DFT results

With r²SCAN, we obtain for Ca$_5$Si$_3$F [I4/mcm] a resistivity–mean free path product along the worst axis of 101 ×10⁻¹⁶ Ω m² and a spin polarization of the current of -85 %. With r²SCAN, we obtain for Y8GeSe3S4 [R-3m] an average volume per atom of 23 Å³ per atom. Calculations on LiTl$_2$NbS$_4$ [Fddd] with r²SCAN+rVV10 yield an effective mass of electrons along the crystallographic a axis of 0.72 m₀, an electron effective mass along b of 1.9 m₀ and an electron m* (∥ c) of 3.1 m₀. Calculations on Co$_4$GeAs$_3$ [Pm] with r²SCAN yield an elastic modulus c$_{46}$ of 0.0 GPa. Calculations on TiWMn$_2$ [P4/mmm] with r²SCAN yield an electronic density of states at the Fermi level N(E$_F$) of 0.23 per eV per atom. With r²SCAN+rVV10, we obtain for LiInSn$_2$Cl$_6$ [R3] an occupation n_5s per In atom of 1.9, a centroid of the occupied In 5s PDOS (E$_{VBM}$ = 0) of -2.63 eV, an occupation n_5p per In atom of 0.8, an occupation n_5s per Sn atom of 1.9, a centroid of the occupied Sn 5s PDOS (E$_{VBM}$ = 0) of -4.93 eV and an occupation n_5p per Sn atom of 1.4. Calculations on C$_{17}$H$_{16}$Br$_2$N$_2$ [P2$_1$] with r²SCAN+rVV10 yield a hole effective mass at 5 degrees from the crystallographic a direction of 4.1 m₀, a m$_h$* (∥ b) of 24 m₀ and a hole effective mass at 5° from the c* axis of 33 m₀. Calculations on AmHP$_4$O$_{12}$ [P$\bar{1}$] with r²SCAN yield an absolute value of the spin moment μ$_S$ at the Am site (SOC included) of 5.28 μB and a net spin moment with SOC of 5.83 μB per formula unit. Calculations on RbAcSeS [R3m] with r²SCAN+rVV10 yield an EFG tensor eigenvalue V$_{zz}$ for Rb of -2.55 ×10²¹ V/m², a η of the EFG at Rb of 0.00, a Rb quadrupolar coupling magnitude of 8.25 MHz, a highest pure quadrupole resonance frequency of rubidium of 4.12 MHz, an EFG tensor eigenvalue V$_{zz}$ for Ac of 12.6 ×10²¹ V/m² and a η of the EFG at Ac of 0.00. Calculations on ordered Ga$_{0.8}$Al$_{0.2}$ [P4/mmm] with r²SCAN (remark: metallic, and in good metals electrons carry most of the heat) yield a B/G of 7.78, a P-wave velocity V$_P$ of 3.64 km/s, a transverse elastic wave velocity v$_t$ of 1.21 km/s, an average sound velocity of 1.37 km/s, a Debye temperature T$_D$ of 153 K and an amorphous limit of the lattice thermal conductivity of 0.47 W/mK. Calculations on Tl$_2$Zn$_3$TcF$_{12}$ [R$\bar{3}$m] with r²SCAN yield a net magnetic moment μ of 0.2 μB per atom. Calculations on CeLi2Cl6 [#163] with r²SCAN+rVV10 yield an energy above the convex hull of 19 meV per atom, an E$_{coh}$ of 3.92 eV/atom and a volumetric mass density of 2.83 g/cc.